the reaction CHCCHCHCCH* → CHCCHCHCC* + H* on Rh(100) was studied in harmonic transition-state theory on optB88-vdW//rev-vdW-DF2 (remark: the same calculation in rev-vdW-DF2 missed its lab check on barriers), where its log10 of the forward rate constant in s⁻¹ at 200 °C equals 5.6, its log10 of the forward rate constant in s⁻¹ at 300 °C equals 7.0, its log10 of the forward rate constant in s⁻¹ at 400 °C equals 8.0, its lg(k_rev/s⁻¹) at 300 °C, site-normalised, unit coverages equals 6.8 and its log10 of the reaction probability per incident gas molecule at 300 °C equals 0.0. SiH2I2(ads) → SiH2I(ads) + I(ads) on Si-terminated Mo5Si3(110) was studied in harmonic transition-state theory on rev-vdW-DF2 (remark: this method missed its lab check on barriers; the barrier may be too low, as DFT didn't follow the whole path; it probably has a faster way to split), where its log10 of the forward rate constant in s⁻¹ at 200 °C equals 8.2, its log10 of the forward rate constant in s⁻¹ at 300 °C equals 9.1, its log10 of the forward rate constant in s⁻¹ at 400 °C equals 9.6, its lg(k_rev/s⁻¹) at 300 °C, site-normalised, unit coverages equals 1.3 and its log10 of the reaction probability per incident gas molecule at 300 °C equals 0.0. Within harmonic transition-state theory on optB88-vdW//rev-vdW-DF2, the surface reaction of adsorbed Zr(CH3)I3 with adsorbed H, giving adsorbed ZrI3 and CH4, on the Al-terminated (110) face of D0₂₃-type ZrAl3 (remark: the same calculation in rev-vdW-DF2 missed its lab check on barriers) is found to have a common logarithm of the rate constant of the forward reaction in s⁻¹ per site, at 200 °C and unit coverages of 3.4, a common logarithm of the rate constant of the forward reaction in s⁻¹ per site, at 300 °C and unit coverages of 5.2, a common logarithm of the rate constant of the forward reaction in s⁻¹ per site, at 400 °C and unit coverages of 6.4 and a lg(k_rev/s⁻¹) at 300 °C, site-normalised, unit coverages of 3.9. the reaction Ir(C2H4)2(acac)* + O* → Ir(C2H4)2* + CH3C(O)2CHC(CH3)O* on Ir(100) (acac: acetylacetonate) was studied in harmonic transition-state theory on optB88-vdW//rev-vdW-DF2 (remark: the same calculation in rev-vdW-DF2 missed its lab check on barriers; the path may rise further; only an estimate, as no saddle converged), where its common logarithm of the rate constant of the forward reaction in s⁻¹ per site, at 200 °C and unit coverages equals 3.4, its common logarithm of the rate constant of the forward reaction in s⁻¹ per site, at 300 °C and unit coverages equals 5.2 and its common logarithm of the rate constant of the forward reaction in s⁻¹ per site, at 400 °C and unit coverages equals 6.4. Within harmonic transition-state theory on optB88-vdW//rev-vdW-DF2, the AlCl3I* → AlCl2I* + Cl* step on a η2-CuAl(001) slab with Al/Cu termination, Miller indices referred to axes b < c < a (remark: the same calculation in rev-vdW-DF2 missed its lab check on barriers) is found to have a log10 of the forward rate constant in s⁻¹ at 200 °C of 12.5, a log10 of the forward rate constant in s⁻¹ at 300 °C of 12.5, a log10 of the forward rate constant in s⁻¹ at 400 °C of 12.5 and a lg(k_rev/s⁻¹) at 300 °C, site-normalised, unit coverages of 10.1. Within harmonic transition-state theory on r²SCAN+rVV10//rev-vdW-DF2, the reaction Al(N(CH3)2)3Cl* → Al(N(CH3)2)3* + Cl* on Al/Cu-terminated θ-CuAl2(101) (remark: the same calculation in rev-vdW-DF2 missed its lab check on barriers; the surface itself rearranges) is found to have a log10 of the forward rate constant in s⁻¹ at 200 °C of 5.4, a log10 of the forward rate constant in s⁻¹ at 300 °C of 6.9 and a log10 of the forward rate constant in s⁻¹ at 400 °C of 8.0. Within harmonic transition-state theory on optB88-vdW//rev-vdW-DF2, the reaction Ni(C2H5)Cl* + H* → NiCl* + C2H6* on Al-terminated NiAl(100) (remark: the same calculation in rev-vdW-DF2 missed its lab check on barriers) is found to have a common logarithm of the rate constant of the forward reaction in s⁻¹ per site, at 200 °C and unit coverages of 1.7, a common logarithm of the rate constant of the forward reaction in s⁻¹ per site, at 300 °C and unit coverages of 3.7, a common logarithm of the rate constant of the forward reaction in s⁻¹ per site, at 400 °C and unit coverages of 5.2 and a lg(k_rev/s⁻¹) at 300 °C, site-normalised, unit coverages of 6.4. Within harmonic transition-state theory on r²SCAN+rVV10//rev-vdW-DF2, CH3C(C)NH2(a) → CH2C(C)NH2(a) + H(a) on CoSi2(110)-Co/Si (remark: the same calculation in rev-vdW-DF2 missed its lab check on barriers; the barrier may be too low, as DFT didn't follow the whole path) is found to have a log10 of the forward rate constant in s⁻¹ at 200 °C of 0.9, a log10 of the forward rate constant in s⁻¹ at 300 °C of 2.6, a log10 of the forward rate constant in s⁻¹ at 400 °C of 3.9 and a lg(k_rev/s⁻¹) at 300 °C, site-normalised, unit coverages of 5.2. Within harmonic transition-state theory on RPBE//rev-vdW-DF2, decomposition of adsorbed CHC(C)CC to adsorbed CCCC and adsorbed CH on Al/Ru-terminated RuAl(110) is found to have a log10 of the forward rate constant in s⁻¹ at 200 °C of 9.6, a log10 of the forward rate constant in s⁻¹ at 300 °C of 10.2, a log10 of the forward rate constant in s⁻¹ at 400 °C of 10.7 and a lg(k_rev/s⁻¹) at 300 °C, site-normalised, unit coverages of 2.1. Within harmonic transition-state theory on rev-vdW-DF2, the reaction CHC* → C2* + H* on Ru(10-15) precovered with 8.9 O per nm² (1.35 nm² cell) (remark: this method missed its lab check on clean surfaces' barriers; the layer rearranges into a higher form than its reference, and a lower one may exist; the search may have missed a lower arrangement of the layer) is found to have a log10 of the forward rate constant in s⁻¹ at 200 °C of 4.9, a log10 of the forward rate constant in s⁻¹ at 300 °C of 6.4, a log10 of the forward rate constant in s⁻¹ at 400 °C of 7.4 and a lg(k_rev/s⁻¹) at 300 °C, site-normalised, unit coverages of 11.7. Within harmonic transition-state theory on RPBE//rev-vdW-DF2, the reaction Ni(CH2CHCH2)(Cp)* → Ni(CH2CHCH2)* + (Cp)* on Ni/Si-terminated NiSi(111) precovered with 1.9 (Cp) per nm² (surface cell area 1.54 nm²) (remark: a lower path may have been missed; may be too fast, as any rise to the separated fragments isn't counted) is found to have a log10 of the forward rate constant in s⁻¹ at 200 °C of 8.5, a log10 of the forward rate constant in s⁻¹ at 300 °C of 9.6, a log10 of the forward rate constant in s⁻¹ at 400 °C of 10.3 and a log10 of the reactive sticking coefficient at 300 °C, neglecting site blocking by the layer of -7.9. Within harmonic transition-state theory on optB88-vdW//rev-vdW-DF2, the reaction HfH(Cp)* → HfH* + (Cp)* on Hf/N-terminated HfN(100) (remark: the same calculation in rev-vdW-DF2 missed its lab check on barriers) is found to have a log10 of the forward rate constant in s⁻¹ at 200 °C of -5.3, a log10 of the forward rate constant in s⁻¹ at 300 °C of -2.0, a log10 of the forward rate constant in s⁻¹ at 400 °C of 0.2 and a lg(k_rev/s⁻¹) at 300 °C, site-normalised, unit coverages of 7.2.